{"compound": "BaPb3Ti2Nb2O12", "space_group": "I4mm", "method": "DFT (r2SCAN)", "heat of formation [eV per atom]": -2.65}